Computed values

LAK on r2SCAN geometries run on amorphous indium gallium zinc oxide with an atomic ratio of In:Ga:Zn = 1:1:4, Zn atom (bonded to 4 O; 3.60 Å from the defect) at interstitial H (charge +1; as a hydroxyl; nearest metals Zn at 2.4 Å, Zn at 2.4 Å, Zn at 2.5 Å, Zn at 2.7 Å and In at 2.7 Å) (remark: such values missed their lab check; a learned potential made the glass; the sign means little, as η is near 1) finished: quadrupole coupling C_Q of ⁶⁷Zn = 14.9 MHz
rev-vdW-DF2 run on reaction Ir(CH2CHCHCH2)(Cp)* + O* → Ir(Cp)* + CH2CHCHCH2O* on Ir(211) precovered with 7.7 O per nm², periodic surface cell of 1.82 square nanometres (remark: this method missed its lab check on clean surfaces' barriers; the barrier may be too high, as the path starts above the reactants' lowest state; the barrier may be too low, as DFT didn't follow the whole path; DFT didn't follow the whole path) finished: activation barrier from the separately adsorbed reactants = 1.85 eV
rev-vdW-DF2 run on the reaction CoCp(CO)2* → CoCp(CO)* + CO* on Co/Si-terminated CoSi(100) precovered with 5.1 CH3 per nm², 1.56 nm² cell (remark: this method missed its lab check on clean surfaces' barriers) finished: activation barrier from the adsorbed reactant = 1.01 eV, energy of the transition state relative to the gas-phase reactant = -0.75 eV, energy of the transition state less that on the clean surface, both relative to the gas = 1.23 eV
harmonic transition-state theory on rev-vdW-DF2 run on reaction SiH₂Cl₂* → SiHCl₂* + H* on Ni-terminated δ-Ni₂Si(100) (b < a < c) with 22.9 Ni per nm² preadsorbed, periodic surface cell of 1.05 square nanometres (remark: this method missed its lab check on clean surfaces' barriers; the saddle is mainly another motion than the bond's breaking) finished: log10 of the backward rate constant in s⁻¹ (300 °C, per site at unit coverages) = -5.4, log10 of the reaction probability per collision from the gas (300 °C) = 0.0